Within DFT (PBE), rock-salt SnS [Fm-3m] is found to have a bulk elastic modulus of 55 GPa. Measurements on SnS (gamma) find a bulk modulus of 86 GPa.
ordered Sn0.2Si0.8C [R3m, no. 160] was studied in PET-OMat-S (machine-learned potential), where its bulk elastic modulus equals 179 GPa.
the Nb-Ru-Co compound NbRu2Co3 [P3m1, no. 156] was studied in MACE-MPA-0 (machine-learned potential), where its bulk elastic modulus equals 204 GPa.
Within MACE-MPA-0 (machine-learned potential), C15 NaPt2 [Fd-3m, no. 227] (at 2.5 GPa) is found to have a bulk elastic modulus of 136 GPa.
InBP2 [R3m, no. 160] was studied in PET-OMAD-S (machine-learned potential), where its bulk elastic modulus equals 88 GPa.
Within PET-MAD-S 1.6 (machine-learned potential), omeiite (OsAs2) [Pnnm] is found to have a bulk elastic modulus of 162 GPa.
Sr2ZnH6 (strontium zinc hydride) [I4/mmm, no. 139] was studied in PET-MAD-S 1.6 (machine-learned potential), where its bulk elastic modulus equals 41 GPa.
MgGeC2N4 [C2/m, no. 12] was studied in PET-OMAD-S (machine-learned potential), where its bulk elastic modulus equals 95 GPa.
Within DFT (PBE), bcc scandium is found to have a bulk elastic modulus of 53 GPa. As measured, Sc (P63/mmc) has a bulk modulus of 54.6 GPa (298 K).
the Pt-Cu-Al compound PtCuAl3 [P3m1, no. 156] was studied in EAM (force field) (remark: doubtful: it relaxed to a cell whose proportions differ from the given one's by over 8%), where its bulk elastic modulus equals 87 GPa.
Within GFN1-xTB (tight binding), R8 Si [R-3] is found to have a bulk elastic modulus of 72 GPa. In experiments on it, the bulk modulus is 108 GPa (Si-XII (r8), pressure derivative fixed at 5, compression).
cubic tantalum(III) nitride was studied in DFT (PBEsol), where its bulk elastic modulus equals 360 GPa. Experimentally, TaN (phase not stated) has a bulk modulus of 288 GPa.